DFT results

compound & symmetry & system & method & remark & result \\
\hline
In$_{2}$Al$_{4}$P$_{3}$Sb$_{3}$ & P3m1, #156 & Si$_{In}$ (next to 3 P and 1 Sb), 1 in 8 & vdW-DF & doubtful: the moment doesn't fit the electron count, so bands are partly filled on this k-mesh & total spin magnetic moment of the cell 0.556 μ_B; largest single-site spin moment (m$_{max}$) 0.117 μ_B \\
ZnBF$_{5}$ & C2/c, #15 & Ag$_{Zn}$, 1 in 4 & PBEsol & - & total spin magnetic moment of the cell 1 μ_B; largest single-site spin moment (m$_{max}$) 0.550 μ_B \\
Ca2MnO3 & P-3m1 & In substituting for Mn, 1 in 4 & PBEsol & doubtful & total spin magnetic moment of the cell 14.04 μ_B \\
CuSiF6 & P-1 & O substituting for F (site 1 of 3), 16.7% O & r2SCAN & - & total spin magnetic moment of the cell 2 μ_B; largest single-site spin moment (m$_{max}$) 0.838 μ_B \\
IrIn$_{8}$O$_{8}$ (iridium indium oxide) & I4/mmm, #139 & Va$_{O}$[0], 34-atom cell & HSE06 & - & total spin magnetic moment of the cell 0.000 μ_B; largest single-site spin moment (m$_{max}$) 0.000 μ_B \\
ordered GaP$_{0.25}$As$_{0.75}$ & P3m1, #156 & Va$_{As}$[0] (site 1 of 6), 48-atom cell & r2SCAN & doubtful: the moment doesn't fit the electron count, so bands are partly filled on this k-mesh & total spin magnetic moment of the cell 0.875 μ_B; largest single-site spin moment (m$_{max}$) 0.107 μ_B \\
rhodochrosite (manganous carbonate) & - & Va$_{C}$[0], 40-atom cell & r²SCAN+rVV10 & - & total spin magnetic moment of the cell 2 μ_B; largest single-site spin moment (m$_{max}$) 4.565 μ_B \\
Ba$_{5}$Ta$_{4}$O$_{15}$ (barium tantalum oxide) & P$\bar{3}$m1, #164 & Sn$_{Ta}$ (3-fold site), 1 in 4 & r2SCAN & - & total spin magnetic moment of the cell 1 μ_B; largest single-site spin moment (m$_{max}$) 0.332 μ_B \\
hexalithium uranate & R$\bar{3}$m, #166 & Cl$_{O}$, 1 in 24 & r2SCAN & - & total spin magnetic moment of the cell 1 μ_B; largest single-site spin moment (m$_{max}$) 0.874 μ_B \\
Li$_{2}$MgBr$_{4}$ (lithium magnesium bromide) & Cmmm, #65 & Bi$_{Mg}$, 1 in 8 & PBEsol+D3(BJ) & - & total spin magnetic moment of the cell 1 μ_B \\
sinoite (disilicon dinitride oxide) & - & W$_{Si}$, 1 in 24 & vdW-DF2 & - & total spin magnetic moment of the cell 2 μ_B; largest single-site spin moment (m$_{max}$) 1.384 μ_B \\
SrGeP$_{2}$O$_{8}$ & C2/c, #15 & Va$_{P}$[0], 48-atom cell & r²SCAN+D3(BJ) & - & total spin magnetic moment of the cell 1 μ_B; largest single-site spin moment (m$_{max}$) 0.653 μ_B \\
Cs$_{2}$Se$_{2}$O$_{5}$ & P1, #1 & Va$_{Cs}$[0] (7-fold site), 27-atom cell & PBEsol & - & total spin magnetic moment of the cell 1 μ_B; largest single-site spin moment (m$_{max}$) 0.123 μ_B \\
copper(II) aluminate spinel & - & Ag$_{Cu}$, 1 in 4 & r2SCAN & - & total spin magnetic moment of the cell 4 μ_B; largest single-site spin moment (m$_{max}$) 0.717 μ_B \\
Al2Te3 & I41md & Si substituting for Al, 1 in 12 & r²SCAN+rVV10 & doubtful: the run may have ended in a false, metastable or unconverged electronic or spin state & total spin magnetic moment of the cell 0.333 μ_B; largest single-site spin moment (m$_{max}$) 0.063 μ_B \\
BaAg$_{2}$SiSTe$_{3}$ & P1, #1 & Bi$_{Te}$ (site 3 of 3), 5.56% Bi & PBEsol & doubtful & total spin magnetic moment of the cell 0.421 μ_B; largest single-site spin moment (m$_{max}$) 0.067 μ_B \\
anhydrous calcium sulfate & I4$_{1}$/a, #88 & In$_{Ca}$, 1 in 8 & PBEsol & doubtful: the moment doesn't fit the electron count, so bands are partly filled on this k-mesh & total spin magnetic moment of the cell 0.778 μ_B; largest single-site spin moment (m$_{max}$) 0.292 μ_B \\
AgGaSe2O8 & C2/m & neutral Ag-on-Ga antisite, 48-atom cell & r²SCAN+D3(BJ)-ATM & - & total spin magnetic moment of the cell 2 μ_B; largest single-site spin moment (m$_{max}$) 0.627 μ_B \\
PdGeS$_{2}$Se & C2/m, #12 & P$_{S}$ (2-fold site), 1 in 12 & rVV10 & - & total spin magnetic moment of the cell 1 μ_B; largest single-site spin moment (m$_{max}$) 0.416 μ_B \\
ordered Mg$_{0.625}$Zn$_{0.375}$O & P3m1, #156 & Va$_{Mg}$[0] (site 2 of 5), 48-atom cell & r2SCAN & - & total spin magnetic moment of the cell 1.999 μ_B; largest single-site spin moment (m$_{max}$) 0.222 μ_B \\
ilmenite nickel titanium trioxide & - & Pb$_{Ti}$, 1 in 8 & TASK & not the ground state & total spin magnetic moment of the cell 16 μ_B; largest single-site spin moment (m$_{max}$) 1.685 μ_B \\
Ba2CaPd3O6 & Fmmm & Ga substituting for Pd (site 2 of 2), 1 in 6 & r2SCAN & - & total spin magnetic moment of the cell 1 μ_B; largest single-site spin moment (m$_{max}$) 0.651 μ_B \\
Zr$_{3}$Pt$_{4}$Sb$_{4}$ (zirconium platinum antimonide) & I$\bar{4}$2m, #121 & Va$_{Sb}$[0] (8-fold site), 33-atom cell & optB88-vdW & doubtful & total spin magnetic moment of the cell 0.346 μ_B; largest single-site spin moment (m$_{max}$) 0.034 μ_B \\
α-nickel(II) molybdate & - & Li$_{Mo}$ (site 1 of 2), 1 in 4 & r²SCAN+rVV10 & - & total spin magnetic moment of the cell 7 μ_B; largest single-site spin moment (m$_{max}$) 1.626 μ_B \\